First-principles data

2H-CdI2 (P-3m1), two-dimensional structure, 4 layers by PBEsol+D3(BJ) -> conduction-band effective mass 0.40 m_0
4H diamond (C) (P63/mmc), (0001)-oriented surface, 8.3 Å film, hydrogen-capped by PW91 -> electron affinity 1.0 eV
NiTiSi2 (Pmn21), (100)-oriented surface, 5.7 Å film by DFT (PBEsol) -> mean distance to the closest neighbouring atom 2.393 angstrom, extent of the slab's atomic coordinates along the surface normal 4.069 angstrom, shortest interatomic distance 2.288 angstrom
NbTiN2 (I41/amd) by SCAN -> mean density of states in a window of roughly ±0.4 eV centred on EF 0.442 states/eV per atom
AlIn4PAs4 (Cm), neutral As monovacancy (site 2 of 4), 30-atom cell by DFT (PBE) -> mean outward displacement of first-shell atoms from the defect site -0.295 angstrom, maximum host-atom displacement 0.438 angstrom
WMoO4 (Pc) by DFT (PBEsol) -> crystal density 8.698 g cm⁻³, mean distance to the closest neighbouring atom 1.971 angstrom, a-axis lattice constant 5.548 angstrom, lattice parameter b 4.874 angstrom, c lattice constant 5.634 angstrom, lattice angle β of the conventional cell 120.5 deg
GeSiO4 (P21212), (010)-oriented surface, 7.0 Å film by DFT (PBE) -> electron affinity 4.6 eV
AlAs, (110) film, about 8 Å thick, with P for the outermost As by r2SCAN meta-GGA -> ionization potential (IP) 5.8 eV